First-principles data

Crystal; Case; Theory; Remark; Result
(010)-oriented monoclinic HfO2 between (110)-oriented molybdenum electrodes with an additional 5.6 oxygen atoms per square nanometre; "added N atom (bonded to 3 Hf at 2.03 to 2.09 Å; 4.5 Å into the monoclinic HfO2(010) from the electrode's outer plane) at N on O's site (4.5 Å into the monoclinic HfO2(010) from the electrode's outer plane) in a stack"; r2SCAN ΔSCF; "atoms' shifts narrowly missed their lab check; one small model of the interface; the oxide's binding energies are probably too high"; N 1s BE (vs. EF, calibrated to one measured line) 395.66 eV
amorphous Al2O3 with 7.2 OH per nm²; "N atom (in C12H33N4Zr; bonded to 2 C and Zr; one of 3 alike) of reacted Zr(NEtMe)4 (turned into C12H33N4Zr (with H from the slab, on O)), coverage 0.45 per nm²"; HSE06 ΔSCF on r2SCAN+rVV10 geometries; "its lab check passed, but had no case like this; one small patch, and a learned potential made the glass; the surface is metastable, as it has a lower form; other products may be lower"; N 1s BE (vs. E_vac of the adsorbate-free surface, one-point calibration to experiment) 402.90 eV
bare bixbyite In2O3(111); "N atom (bonded to 2 C and Hf, and to In of the surface; one of 2 alike) of intact adsorbed Hf(NMe2)4, coverage 0.56 per nm²"; HSE06 ΔSCF on r2SCAN+rVV10 geometries; its lab check passed, but had no case like this; N 1s BE (vs. E_vac of the adsorbate-free surface, one-point calibration to experiment) 403.78 eV
clean (100)-oriented TiN surface; "N atom (bonded to 2 C and Sn; N-C 1.44 Å, N-Sn 2.02 Å) of intact adsorbed Sn(NMe2)4, surface coverage 0.86 nm⁻²"; r2SCAN ΔSCF on r2SCAN+rVV10 geometries; "its lab check passed, but had no case like this; at best metastable, as a reacted form is lower; the hole is probably overscreened in this small cell; a charge-transfer final state, so the main line may lie higher"; "N 1s binding energy (referenced to the Fermi level, calibrated to one measured line) 399.54 eV; binding energy offset of the nitrogen 1s photoemission peak from the substrate's own peak 2.33 eV; N 1s XPS shift due to final-state effects, measured from the substrate's own peak 1.59 eV"
bare NiSi(010), in the setting Pnma, whose b is the shortest axis; N atom (bonded to 2 H and C, and to Si of the surface) of intact adsorbed tBuNH2, coverage 0.89 per nm²; r2SCAN ΔSCF on r2SCAN+rVV10 geometries; "its lab check passed, but had no case like this; the thin slab distorts; the surface is metastable, as it has a lower form"; N 1s binding energy (referenced to the Fermi level, calibrated to one measured line) 400.61 eV
bare C54-phase TiSi2(001); "N atom (bonded to 2 C, and to Ti of the surface; one of 2 alike) of intact adsorbed Sn(NMe2)4, surface coverage 0.64 nm⁻²"; RPBE ΔSCF on r2SCAN+rVV10 geometries; "its lab check passed, but had no case like this; the thin slab distorts; the surface is metastable, as it has a lower form; partly dissociated, with a bond stretched by over 18%; at best metastable, as a reacted form is lower"; N 1s binding energy (referenced to the Fermi level, calibrated to one measured line) 397.97 eV
distorted, bare (100) slab of cubic TaN; "N atom (bonded to H, C and Si, and to Ta of the surface; one of 2 alike) of intact adsorbed SiH2(NHtBu)2, surface coverage 0.65 nm⁻²"; r2SCAN ΔSCF on r2SCAN+rVV10 geometries; "its lab check passed, but had no case like this; the thin slab distorts; the surface is metastable, as it has a lower form; the slab is probably too thin, so it may be 0.4 eV off; the hole is probably overscreened in this small cell"; "N 1s binding energy (referenced to the Fermi level, calibrated to one measured line) 399.91 eV; binding energy offset of the nitrogen 1s photoemission peak from the substrate's own peak 1.48 eV; N 1s XPS shift due to final-state effects, measured from the substrate's own peak 1.36 eV"
amorphous HfO2 surface with F at an areal density of 6.7 atoms/nm²; "N atom (bonded to 2 C and Hf, and to Hf of the surface; one of 2 alike) of intact adsorbed Hf(NMe2)4, surface coverage 0.84 nm⁻²"; r2SCAN ΔSCF on r2SCAN+rVV10 geometries; "its lab check passed, but had no case like this; one small patch, and a learned potential made the glass; the surface is metastable, as it has a lower form"; N 1s BE (vs. E_vac of the adsorbate-free surface, one-point calibration to experiment) 404.10 eV
clean W(110); "N atom (in H3N2; bonded to 2 H and N, and to W of the surface) of the adsorbed product of the step N2H4 → NHNH2* + H* (N2H4 dissociates at a bond to H), surface coverage 0.88 nm⁻²"; PBEsol ΔSCF on r2SCAN+rVV10 geometries; "its lab check passed, but had no case like this; the product may have lower forms"; N 1s binding energy (referenced to the Fermi level, calibrated to one measured line) 400.67 eV
amorphous InGaZnO4 surface at a coverage of 6.9 OH per nm²; N atom (bonded to H, C and Si) of intact adsorbed SiH2(NHtBu)2, surface coverage 0.43 nm⁻²; HSE06 ΔSCF on r2SCAN+rVV10 geometries; "its lab check passed, but had no case like this; one small patch, and a learned potential made the glass; the surface is metastable, as it has a lower form; a bond of the surface opens"; N 1s BE (vs. E_vac of the adsorbate-free surface, one-point calibration to experiment) 402.48 eV
TiN(001)/a-HfO2/TiN(001) MIM structure; "N atom (bonded to 6 Ti at 2.06 to 2.13 Å; 3.5 Å from the defect's centre; 2.1 Å into the electrode from the electrode's outer plane) at interstitial H (3.2 Å into the electrode from the electrode's outer plane) in a stack"; r2SCAN ΔSCF; "atoms' shifts narrowly missed their lab check; one small model of the interface; the stack has a lower, rebuilt form"; "N 1s BE (vs. EF, calibrated to one measured line) 397.35 eV; ΔEB(N 1s) relative to the electrode-interior average without the defect 0.22 eV"
amorphous SiO2 surface with F at an areal density of 4.1 atoms/nm²; N atom (bonded to 2 C and Hf, and to Si of the surface) of intact adsorbed Hf(NEtMe)4, surface coverage 0.69 nm⁻²; HSE06 ΔSCF on r2SCAN+rVV10 geometries; "its lab check passed, but had no case like this; one small patch, and a learned potential made the glass; the surface is metastable, as it has a lower form"; N 1s BE (vs. E_vac of the adsorbate-free surface, one-point calibration to experiment) 404.89 eV